OH-terminated amorphous HfO2 (6.7 OH nm⁻²), band of the O-H stretch of hydrogen-bonded OH bonded to two Hf (one mode per cell) at the reacting site before the step O-H* + O-HfCl3* → (O)2HfCl2* + HCl (earlier: HfCl4 binds at O-H and loses Cl as HCl), simulation cell of 1.2 nm² by DFT-PBEsol (remark: one small patch, and a learned potential made the glass) -> ⟨d⟩ of the stretching bonds 1.057 Å
α-cristobalite SiO2(101) slab bearing 4.9 single silanols (≡Si-OH) per square nanometer of surface, band of the Si-O stretch of OH bonded to Si (mixed with the motion of the slab's own bonds; bend of OH bonded to Si; 5 modes per cell) at the reacting site before the step O-Ru(C5H5)(CO)2* + H2O → O-Ru(OH)(CO)2* + CpH (earlier: RuCpEt(CO)2 binds at O-H and loses Et as C2H6), simulation cell of 1.6 nm² by rev-vdW-DF2 -> ⟨d⟩ of the stretching bonds 1.648 Å
OH-terminated amorphous InGaZnO4 (6.9 OH nm⁻²), band of the W-O stretch of O bonded to Ga and W (mixed with the Ga-O stretch of O bonded to Ga and W; one mode per cell) at the reacting site before the step O-WF5* + H2O → O-WF4(OH)* + HF (earlier: WF6 binds at O-H and loses F as HF), simulation cell of 1.2 nm² by DFT-PBEsol (remark: one small patch, and a learned potential made the glass) -> ⟨d⟩ of the stretching bonds 1.802 Å
Si(100)-p(2×2) (clean, buckled dimers), band of the Hf-Cl stretch of Cl bonded to Hf (mixed with the motion of the slab's own bonds; the lower in wavenumber of 2 such; 2 modes per cell) at the reacting site before the step HfCl3* → HfCl2* + Cl* (earlier: HfCl4 dissociates at its bond to Cl), simulation cell of 1.2 nm² by rev-vdW-DF2 -> ⟨d⟩ of the stretching bonds 2.370 Å
pristine Mo(110) slab, band of the Mo-O stretch of O bonded to C and three Mo (the higher in wavenumber of 2 such; one mode per cell) at the reacting site before the step OMe* → O* + CH3* (earlier: OMe is adsorbed alone), simulation cell of 1.1 nm² by rev-vdW-DF2 -> ⟨d⟩ of the stretching bonds 2.134 Å
β-Si3N4(0001) with OH and NH coverages of 6.0 and 6.0 nm⁻², band of the O-H stretch of hydrogen-bonded OH bonded to Si (one mode per cell) at the reacting site after the step O-H* + HfCl4 → O-HfCl3* + HCl, simulation cell of 1.5 nm² by DFT-PBEsol (remark: the product may have lower forms) -> ⟨d⟩ of the stretching bonds 0.992 Å
pristine Ir(111) slab, band of the Ir-C stretch of CH3 bonded to Ir (one mode per cell) at the reacting site before the step Me* → CH2* + H* (earlier: Me is adsorbed alone), simulation cell of 1.0 nm² by r²SCAN+rVV10 -> ⟨d⟩ of the stretching bonds 2.118 Å, bond-parallel Cartesian force constant k_∥ between the two bonded atoms 7.9 eV/Å²
pristine Ru(0001) slab, band of the symmetric Ru-O stretch of O bonded to C and three Ru (mixed with the motion of the slab's own bonds; skeletal bend at Ru bonded to O and 9 Ru; one mode per cell) at the reacting site before the step OMe* → H2C=O* + H* (earlier: OMe is adsorbed alone), simulation cell of 1.0 nm² by r²SCAN+rVV10 -> ⟨d⟩ of the stretching bonds 2.148 Å, bond-parallel Cartesian force constant k_∥ between the two bonded atoms 5.2 eV/Å², weight of the assigned motion in the band 59 %
OH-terminated α-Al2O3(0001) with 15.3 bridging OH nm⁻², band of the O-H stretch of OH bonded to two Al (the lower in wavenumber of 2 such; one mode per cell) at the reacting site before the step O-H* + RuCp2 → O-Ru(C5H5)* + CpH, simulation cell of 1.4 nm² by rev-vdW-DF2 -> ⟨d⟩ of the stretching bonds 0.972 Å
hydroxylated m-ZrO2(001) with 7.5 bridging OH/nm², band of the O-H stretch of weakly hydrogen-bonded OH bonded to two Zr (2 modes per cell) at the reacting site after the step O-H* + HfCl4 → O-HfCl3* + HCl, simulation cell of 1.1 nm² by DFT-PBEsol (remark: the product may have lower forms) -> ⟨d⟩ of the stretching bonds 0.978 Å
W(110), with half a layer of O in threefold hollows (2×1), band of the antisymmetric C-H stretch of CH3 bonded to N (3 modes per cell) at the reacting site after the step SiMe3(NMe2) → SiMe3* + NMe2*, 1.1 nm² cell by rev-vdW-DF2 (remark: the product may have lower forms) -> ⟨d⟩ of the stretching bonds 1.104 Å
bare Rh(111), band of the symmetric N-H stretch of NH2 bonded to N and Rh (one mode per cell) at the reacting site after the step N2H4 → NHNH2* + H* (N2H4 dissociates at a bond to H), 1.0 nm² cell by rev-vdW-DF2 (remark: the product may have lower forms) -> ⟨d⟩ of the stretching bonds 1.030 Å
hydrogen-terminated diamond (111) surface with one H on each surface C, band of the antisymmetric Si-C stretch of CH3 bonded to Si (2 modes per cell) at the reacting site after the step C-H* + SiMe3(NMe2) → C-SiMe3* + HNMe2, simulation cell of 0.9 nm² by r²SCAN+rVV10 (remark: the product may have lower forms) -> ⟨d⟩ of the stretching bonds 1.897 Å, bond-parallel Cartesian force constant k_∥ between the two bonded atoms 12.7 eV/Å²
AlN(0001) surface with 75% of the surface Al sites terminated by OH and 25% by H2O, band of the O-H stretch of weakly hydrogen-bonded OH bonded to Al (the lower in wavenumber of 2 such; 6 modes per cell), simulation cell of 1.0 nm² by rev-vdW-DF2 (remark: the slab has an unscreened polarization field) -> ⟨d⟩ of the stretching bonds 0.978 Å
bare Ge(100), with buckled dimers (p(2×2)), band of the antisymmetric N-C stretch of CH3 bonded to N (mixed with the rock of CH3 bonded to N; the higher in wavenumber of 2 such; 4 modes per cell) at the reacting site after the step Hf(NMe2)4 → Hf(NMe2)3* + NMe2*, 1.3 nm² cell by rev-vdW-DF2 (remark: the product may have lower forms) -> ⟨d⟩ of the stretching bonds 1.458 Å
pristine TiN(100), band of the antisymmetric Si-C stretch of CH3 bonded to Si (mixed with the rock of CH3 bonded to Si; N-Si stretch of Si bonded to three C and N; the higher in wavenumber of 2 such; one mode per cell) at the reacting site after the step SiMe3Cl → SiMe3* + Cl*, simulation cell of 1.2 nm² by r²SCAN+rVV10 (remark: the product may have lower forms) -> ⟨d⟩ of the stretching bonds 1.886 Å, bond-parallel Cartesian force constant k_∥ between the two bonded atoms 13.0 eV/Å², weight of the assigned motion in the band 24 %